DFT results

an O vacancy near the a-Al2O3/c-In2O3(001) (bixbyite) interface (2.4 Å into the bixbyite In2O3 from interface 1, at a site bonded to 4 In) was studied in HISS (remark: one site in one model; shallow levels aren't counted), where its energetically favored charge state for a Fermi energy at the top of the bixbyite In2O3 valence band equals 2 e and its q_stable (EF = E_CBM of bixbyite In2O3) equals 0.00 e.